DFT results

- Cr at the [12̄10](101̄2) STGB in hcp Ru (tilt axis [12̄10], boundary plane (101̄2)), substituting for Ru 3.4 Å from the boundary plane, one solute atom per 0.69 nm²: r2SCAN meta-GGA (remark: this method missed its lab check) segregation energy ΔE_seg from a bulk Ru substitutional site (negative if bound) -0.05 eV